Simulation summary

At the r2SCAN meta-GGA level, La6LuSc (space group Pmm2, #25) ((3+3) SL) shows an atomic volume of 35.0 A^3/atom.

At the PET-OMat-S (machine-learned potential) level, AuCuPd (space group P2/c) (2 + 2 superlattice) shows an atomic volume of 15.2 A^3/atom.

At the DFT (PBEsol) level, Ga2PAs (space group Cm) shows an atomic volume of 21.3 A^3/atom.

At the HSE06 hybrid DFT level, an atomically thin sheet of CrPI (remark: doubtful: this k-mesh is coarse for a metal) shows an electron work function of 4.72 eV.

At the HSE06 hybrid DFT level, a sheet of MoSTe (remark: doubtful) shows a conduction band minimum below the vacuum level of 3.15 eV.

According to DFT (PBEsol), IrPd (space group P4/mmm, #123) ((1+1) SL) has a (ρλ)_avg over directions of 4.804 10⁻¹⁶ Ω m², a ρ0λ within the basal plane of 4.907 10⁻¹⁶ Ω m², a ρλ figure of merit for c-axis transport of 4.613 10⁻¹⁶ Ω m², a VRH Poisson's ratio of 0.304, a polycrystalline longitudinal elastic wave velocity vl of 5.205 km s⁻¹ and a polycrystalline transverse sound velocity of 2.764 km s⁻¹.

At the DFT (PBEsol) level, PdPt (space group P4/nmm, #129) ((2+2) SL) shows a ρ of 16.98 g cm⁻³, a mean distance to the closest neighbouring atom of 2.743 Å, a unit-cell parameter a of 2.759 Å, a c-axis lattice parameter of 7.748 Å, a mean interatomic distance between palladium and its 12 nearest neighbouring atoms of 2.749 Å and a mean interatomic distance between platinum and its 12 nearest neighbouring atoms of 2.757 Å.

According to HSE06@PBE, In3GaTeSeS2 (space group P3m1, #156) ((1+1) SL) has a calculated band gap Eg of 1.23 eV.

At the LAK level, ZrIn (space group Pnma, #62) (remark: doubtful: it includes the strain energy of another functional's geometry) shows a formation enthalpy of -0.19 eV per atom.

According to DFT (PBE), InAlSbAs (space group Pm, #6) ((2+2) SL) has a ρ of 4.731 g cm⁻³, a mean distance to the closest neighbouring atom of 2.594 Å, a unit-cell parameter a of 8.791 Å, a b-axis lattice constant of 4.377 Å, a c-axis lattice parameter of 12.35 Å and a conventional unit-cell parameter β of 90.09 degrees.

According to LDA (VWN), an atomically thin sheet of WS2 (2L, θ = 180°, S atop S) has a calculated band gap Eg of 1.65 eV.

According to r2SCAN meta-GGA, MgAu3 (space group P63/mmc) has a calculated band gap Eg of 0.00 eV.

At the r2SCAN+rVV10 level, an atomically thin sheet of PtSe2 (2L, θ = 180°, Se aligned over a deeper Se atom) shows a binding energy per unit area between the two layers of 0.320 J/m2.

According to HSE06 hybrid DFT, an atomically thin sheet of GeBi2SeTe3 has a calculated Eg^dir of 0.775 eV.

At the HSE06 hybrid DFT level, an atomically thin sheet of BP (double layer, 180° relative rotation, B facing a hollow of the other layer) shows a conduction band minimum below the vacuum level of 4.13 eV.

According to rSCAN, TaNb3As2P2 (space group Pmm2, #25) has an electronic DOS in a window of about ±0.4 eV centered on the Fermi energy of 0.206 states/eV per atom.

At the GLLB-SC level, GaBiSb2Se6 (space group P1, #1) ((1+1) SL) shows a conduction-band effective mass of 0.60 m_0.

According to MS2, an atomically thin sheet of MoS2 (2L, θ = 0°, S-over-hollow registry) (remark: doubtful) has an ionization potential of 5.53 eV.

According to PBEsol+D3(BJ), an atomically thin sheet of InS (2L, θ = 180°, S atop S) has a conduction band minimum below the vacuum level of 4.65 eV.

At the DFT-LDA level, NaLiNb2O6 (space group R3, #146) shows a formation enthalpy of -2.90 eV per atom.

According to PBE+D3(BJ), an atomically thin sheet of SbGaSe2S (2L, parallel orientation, Se eclipsing Se) (remark: doubtful) has an ionization potential of 5.34 eV.

According to PBE+D3(BJ), CdHgZnS3 (space group P3m1, #156) (remark: doubtful: it includes the strain energy of another functional's geometry) has a formation enthalpy of -0.58 eV per atom.

According to LAK, an atomically thin sheet of GaSe (2L, θ = 180°, Se atop Se) has a conduction band minimum below the vacuum level of 3.42 eV.

At the PBEsol+D3(BJ) level, Sr4As2O (space group I4/mmm) shows a calculated band gap Eg of 1.13 eV.